rhombohedral Mg₃Al₄C₄S (R-3m); DFT-r2SCAN; calculated energy band gap: 2.21 eV
CrN (P-6m2); DFT-r2SCAN; highest magnetic moment on any atom: 1.79 Bohr magnetons; spontaneous magnetization: 0.00 T; modulus of the electron spin polarization P(EF): 0.00 %; energy of the lowest non-ferromagnetic order relative to the ferromagnetic state: -78 meV per magnetic atom; vs expt.: CrN (orthorhombic, Pnma): ordered moment = 2.4 μB (for Cr)
magnesiochromite (MgCr₂O₄), temperature: 300; Boltzmann equation in PET-OMat, on a structure that the potential relaxed and DFT didn't; MLIP-BTE average phonon linewidth normalized by frequency at 300 K: 0.43 %; ratio of coherences' conductivity κC to total lattice thermal conductivity at 300 K (Boltzmann equation, machine-learned force field): 1.32 %; τ_4ph⁻¹/τ_tot⁻¹ for heat-carrying phonons at T = 300 K (machine-learned potential, Boltzmann equation): 2.2 %; cutoff MFP giving half of the total lattice thermal conductivity at 300 K by the BTE with a machine-learned force field: 174.1 nm
cubic Mg₃TiNi₈Ge₄ (Pm-3m); r²SCAN, quasi-harmonic to first order; r2SCAN-calculated average linear thermal expansivity at T = 300 K: 18.3 ×10⁻⁶ K⁻¹; r2SCAN-calculated mean Grüneisen constant at 300 K: 2.52; r2SCAN thermal pressure coefficient at 300 K: 7.85 MPa/K
trigonal KZnAlAs₂ (P3m1); r²SCAN+rVV10; E_f: -0.61 eV atom⁻¹
L12 Pd₃Sn(221); DFT-r2SCAN; work function: 4.55 eV
Zr3BN (Cmcm); DFT-r2SCAN; shear elastic modulus: 93 GPa; modulus of elasticity in tension: 236 GPa
half-Heusler ZrNiGe (F-43m); HSE06 with spin-orbit coupling where it matters, at 300 K; density of states effective mass for electrons mde with the HSE06 hybrid functional: 1.57 mₑ
orthorhombic Pd₂Pt(210) (Pnma); r²SCAN+rVV10; surface energy per unit area: 1.99 J m⁻²
trigonal Rh₂WO₆ (P-31m), temperature: 300; Boltzmann equation in PET-MAD, on a structure that the potential relaxed and DFT didn't; orientationally averaged κph at T = 300 K from the BTE with MLIP force constants: 25.42 W/mK; lattice thermal conductivity along the most conductive direction at 300 K from the Boltzmann transport equation with a machine-learned potential: 26.58 W/mK; lattice contribution to the thermal conductivity at 300 K, minimized over direction (Boltzmann equation, ML interatomic potential): 23.09 W/mK; κph anisotropy ratio (max/min, 300 K, MLFF + BTE): 1.15; direction-averaged LTC in the isotopically pure limit at 300 K (MLP-based phonon BTE): 25.55 W/mK; MLIP-BTE average phonon linewidth normalized by frequency at 300 K: 1.00 %
triclinic In₂TiSe₅ (P-1); r²SCAN+rVV10; ρ: 5.49 g/cc; formation energy with respect to competing phases: 73 meV per atom; cohesive energy (E_coh): 3.80 eV atom⁻¹
triclinic SnMo₄Tc₂Se₈ (P-1); r²SCAN, of the electrons alone, at long wavelengths; index of refraction: 4.269; n_max − n_min: 0.149